## Ti2Ta, (10-11) film, about 9 Å thick, with Hf for the outermost Ti
GGA-PBEsol results
⟨dNN⟩: 2.728 Å
z_max − z_min of the atomic positions: 7.326 Å
distance from a substituted site to the nearest host atom in the film: 2.759 Å

## HfMn2 (10-10) in P63/mmc, 8.4 Å thick film
GGA-PBEsol results
⟨dNN⟩: 2.496 Å
film thickness (nucleus to nucleus): 7.165 Å
shortest interatomic contact: 2.292 Å

## Ti6RuFe (100) in I4/mmm, 10.6 Å thick film
r²SCAN results
⟨dNN⟩: 2.576 Å
film thickness (nucleus to nucleus): 8.503 Å
shortest interatomic contact: 2.440 Å

## full-Heusler TiMn2Ge in Fm-3m, (110) surface, 4.1 Å film
GGA-PBEsol results
remark: doubtful
⟨dNN⟩: 2.390 Å
film thickness (nucleus to nucleus): 2.395 Å
shortest interatomic contact: 2.368 Å

## VOF3 (vanadium trifluoride oxide) in P21/c, isolated sheet, 2-layer stack
r2SCAN+D3(BJ) results
⟨dNN⟩: 1.702 Å
z_max − z_min of the atomic positions: 10.06 Å
mean interlayer spacing ⟨d⟩: 5.593 Å

## BaSnBi2 in Cmcm, (001) surface, 9.0 Å film
r²SCAN results
⟨dNN⟩: 3.198 Å
film thickness (nucleus to nucleus): 8.367 Å
shortest interatomic contact: 3.046 Å

## Ta4Mn (110) in I4/m, 15.3 Å thick film
r²SCAN results
⟨dNN⟩: 2.649 Å
film thickness (nucleus to nucleus): 13.73 Å
shortest interatomic contact: 2.487 Å

## ErSeO3Cl (010) in Pnma, 10.4 Å thick film
GGA-PBEsol results
⟨dNN⟩: 1.952 Å
film thickness (nucleus to nucleus): 9.427 Å
shortest interatomic contact: 1.680 Å